Simulation summary

When HfMo2Ga2 in P4/mbm is calculated with r2SCAN meta-GGA, the mean Bader atomic volume of hafnium is 14.5 Å^3, the mean Bader atomic volume of molybdenum is 18.2 Å^3 and the mean Bader atomic volume of gallium is 15.0 Å^3.

We ran r2SCAN meta-GGA on RhIr4 in R-3m and found that its mean Bader atomic volume of rhodium is 13.3 Å^3 and its mean Bader atomic volume of iridium is 14.3 Å^3.

We ran r2SCAN meta-GGA on ThScZn2Ga2 in P-3m1 and found that its mean Bader atomic volume of thorium is 25.6 Å^3, its mean Bader atomic volume of scandium is 11.7 Å^3, its mean Bader atomic volume of zinc is 18.1 Å^3 and its mean Bader atomic volume of gallium is 21.6 Å^3.

We ran r2SCAN+rVV10 on Cs2TlBiBr6 in P2_1/c and found that its mean Bader atomic volume of cesium is 40.2 Å^3, its mean Bader atomic volume of thallium is 30.9 Å^3, its mean Bader atomic volume of bismuth is 21.8 Å^3 and its mean Bader atomic volume of bromine is 42.2 Å^3.

When C32H20CrF10O4P2 in P-1 is calculated with r2SCAN+rVV10, the mean Bader atomic volume of chromium is 8.5 Å^3, the mean Bader atomic volume of hydrogen is 6.4 Å^3, the mean Bader atomic volume of carbon is 10.3 Å^3, the mean Bader atomic volume of phosphorus is 10.9 Å^3, the mean Bader atomic volume of oxygen is 18.7 Å^3 and the mean Bader atomic volume of fluorine is 14.9 Å^3.

We ran r2SCAN+rVV10 on C30H30Fe2N6O11 in C2 and found that its mean Bader atomic volume of nitrogen is 12.4 Å^3, its mean Bader atomic volume of hydrogen is 6.3 Å^3, its mean Bader atomic volume of iron is 8.2 Å^3, its mean Bader atomic volume of carbon is 9.7 Å^3 and its mean Bader atomic volume of oxygen is 16.8 Å^3.

We ran r2SCAN meta-GGA on SrY2Si3O10 in P21/m and found that its mean Bader atomic volume of strontium is 18.5 Å^3, its mean Bader atomic volume of yttrium is 12.6 Å^3, its mean Bader atomic volume of silicon is 2.8 Å^3 and its mean Bader atomic volume of oxygen is 15.9 Å^3.

When Y2Pd3AuGe4 in P-4m2 is calculated with r2SCAN meta-GGA, the mean Bader atomic volume of yttrium is 16.2 Å^3, the mean Bader atomic volume of palladium is 20.4 Å^3, the mean Bader atomic volume of gold is 22.2 Å^3 and the mean Bader atomic volume of germanium is 17.6 Å^3.